Simulation summary

Al2Cu intermetallic (P-3m1) by r2SCAN -> lattice constant a 2.820 Å, lattice constant c 6.203 Å
W4S3O5 (Cm) by PBE+D3(BJ) -> volume 14.5 Å³/atom
ordered Mg0.5Zn0.5Te(11-20) slab (P3m1), 4.4 Å slab by PET-OMat-S (machine-learned potential) -> surface energy 0.21 J/m2
BaSrZr2O6 (barium strontium zirconium oxide) (I-42m), N-for-O substitution (N_O) (site 1 of 2), 16.7% N-doped by PBEsol -> net spin moment of the cell 1 μB, largest spin moment on one atom 0.624 μB
HfSiN2O (Cc) by PBE (remark: doubtful: the result may have an error that comes from the set-up or the analysis) -> electron effective mass 0.83 m_e
Ga3NAs2 (Cm) by PET-OMAD-S (machine-learned potential) -> formation energy -0.19 eV/atom
titanium monosilicide(010) slab (Cmmm), 6.2 Å slab by r2SCAN -> density of states within about 0.2 eV of the Fermi level 0.651 states/eV per atom
Li2TaNbO6 (lithium tantalum niobium oxide) (R-3) by MACE-MPA-0+D3(BJ) (machine-learned potential) -> lowest optical phonon at the zone centre (negative if imaginary) -107.0 cm⁻¹
ZnInGaTe4 (zinc indium gallium telluride) (C2) by PBEsol -> volume 31.1 Å³/atom
YIn2Ga9N12 (yttrium indium gallium nitride) (P1) by PBE -> energy of mixing from InGa3N4 and YGa3N4 in the Pm structure 0.532 meV/atom
arsenopyrite iron arsenic sulfide by HSE06 (remark: doubtful) -> computed smallest direct gap 1.607 eV [experiment: band gap 0.78 eV]
TiMo3N2 (Imm2), (010) surface, 6.3 Å film by PBEsol -> work function 3.90 eV
iron indium sulfide (I41/amd), Au-for-Fe substitution (Au_Fe), 1 out of 4 by PBE -> density of states within about 0.4 eV of the Fermi level 0.317 states/eV per atom, spin polarisation near the Fermi level -74.93 %, net spin moment of the cell 13 μB, largest spin moment on one atom 3.359 μB
PtPdSi2 (platinum palladium silicide) (Pmc21) by PBE -> lattice constant a 3.550 Å, lattice constant b 6.079 Å, lattice constant c 5.636 Å, density 9.767 g/cm³, mean distance to the nearest neighbour 2.447 Å, shortest distance between two atoms 2.427 Å
ordered GaTe0.5Se0.5 (R3m), sheet, layer count 1 by SCAN (remark: doubtful) -> electron affinity 3.71 eV
CdSb2 (cadmium antimonide) (Pna21), (100) facet, 11.3 Å slab by r2SCAN -> mean distance to the nearest neighbour 2.806 Å, distance between the film's outermost nuclei 9.247 Å, shortest distance between two atoms 2.797 Å
BaCa2S3 (barium calcium sulfide) (P-3m1), (11-20) facet, 8.3 Å slab by PBE+D4 -> ionization potential 4.27 eV
TiSiTaC3 (Imm2) by PBE -> lattice constant a 3.264 Å, lattice constant b 3.269 Å, lattice constant c 14.26 Å
zinc silicon nitride(11-20) slab (P3m1), 4.6 Å slab by HSEsol -> computed smallest direct gap 2.338 eV
GaAlO3 (gallium aluminum oxide) (R-3), Zn-for-Al substitution (Zn_Al), 12.5% Zn-doped by PBE -> net spin moment of the cell 1 μB, largest spin moment on one atom 0.114 μB
ordered MoS1.25Te0.75 (Pm) by PET-MAD-S 1.6+D3(BJ) (machine-learned potential) -> formation energy -0.72 eV/atom
perovskite TiYO3(001) slab, 5.2 Å slab by PBEsol (remark: doubtful: it includes the strain energy of another functional's geometry) -> surface energy 1.36 J/m2
CoPtSi2 (cobalt platinum silicide) (P21), (001) facet, 9.6 Å slab by MACE-MPA-0 (machine-learned potential) -> surface energy 1.25 J/m2
Co3Cu (C2/m) by PET-OMat-S (machine-learned potential) -> volume 11.1 Å³/atom